| Compound | Space group | Case | experiment | Method | Remark | Calculated band gap [eV] |
|---|---|---|---|---|---|---|
| Ni3Si(111) surface | Pm-3m | t_film = 6.0 Å | bulk Ni3Si (Pm-3m): band gap = 0 eV (metallic, no gap) | GGA-PBE | - | 0.0 |
| Ti2V2CN | C2/m | - | - | GGA-PBEsol | - | 0.0 |
| ZnSiN2(11-20) surface | P3m1 | t_film = 9.1 Å | - | DFT-LDA | - | 1.3 |
| Ga3PAs2 | Imm2 | - | - | HSE06@PBE | - | 1.3 |
| LaLuTe6 | - | sheet | - | RPBE | - | 0.0 |
| MgZnS2 | R3m | - | - | HSE06@PBE | - | 3.6 |
| YScPb(100) surface | I4/mmm | t_film = 4.5 Å | - | GGA-PBE | - | 0.0 |
| Pb6S3SeTe2(110) surface | P2/m | t_film = 7.6 Å | - | GGA-PBE | - | 0.8 |
| ScInN2(001) surface | I41/amd | t_film = 9.1 Å | - | optB86b-vdW | - | 0.2 |
| Ti2Ni2SnSi | Pmn21 | - | - | GGA-PBEsol | - | 0.0 |
| AlN | F-43m | - | band gap = 5.34 eV (zincblende) | RPBE | - | 3.3 |
| KCl | - | (110)-oriented film, ~9 Å thick | - | DFT-LDA | - | 4.3 |
| SnSi7 | Cmm2 | - | - | PW91 | doubtful: the gap is so narrow that the bands may be crossed or inverted | 0.1 |
| AlGaP2O8 | C2 | - | - | HSE06 hybrid DFT | - | 6.9 |
| Sc2Te3 | R-3m | sheet, 3 layers | - | HSE06 hybrid DFT | - | 0.9 |
| Hf3ZrN4(11-20) surface | R-3m | t_film = 6.4 Å | - | GGA-PBEsol | - | 0.0 |
| hexagonal InN(11-20) surface | - | t_film = 8.8 Å | bulk InN (P63mc): band gap = 0.7 eV (approximate) | HSE06 hybrid DFT | - | 1.2 |
| ZnTeO4 | Pnma | - | - | HSEsol | - | 2.7 |
| 6H-ZnS(10-10) surface | - | t_film = 7.8 Å | bulk ZnS (6H, P63mc): band gap = 3.84 eV | GGA-PBE | - | 0.9 |
| CaLiAs(10-10) surface | P-62m | t_film = 18.6 Å | - | GGA-PBE | - | 0.9 |
| Li2PdO2(010) surface | Immm | t_film = 3.8 Å | - | HSE06@PBE | - | 3.0 |
| Al5PAs4(100) surface | I-4 | t_film = 13.4 Å | - | HSE06@PBE | - | 0.7 |
| Hf2ZrSe6 | C2/m | nanosheet, 2 layers thick | - | HSE06@PBE | - | 1.1 |
| AlTaO4(110) surface | I41md | t_film = 4.6 Å | - | DFT-LDA | - | 3.8 |
| α-Ga2O3 | R-3c | (0001) surface, 9.0 Å film | bulk Ga2O3 (α, corundum, R-3c): band gap = 5.1 eV | HSE06@PBE | - | 4.5 |
| VCoSi(110) surface | F-43m | t_film = 7.7 Å | - | GGA-PBEsol | - | 0.0 |
| MgCrO4(110) surface | I41/amd | t_film = 7.0 Å | - | AM05 | doubtful | 1.9 |
| AlB2-type MgB2 | P6/mmm | - | band gap = 0 eV (a metal, no gap) | vdW-DF-cx | - | 0.0 |
| Ba2SrPt3Sb3 | R32 | - | - | optB88-vdW | - | 0.0 |
| GeSc2SeTe3 | Imm2 | - | - | HSE06 hybrid DFT | - | 1.0 |
| Ta2O5 | Cmmm | - | Ta2O5 (orthorhombic): band gap = 4.1 eV | HSE06@PBE | - | 4.0 |
| K2Sb2HfS6(10-10) surface | P-3 | t_film = 11.7 Å | - | GGA-PBE | - | 1.5 |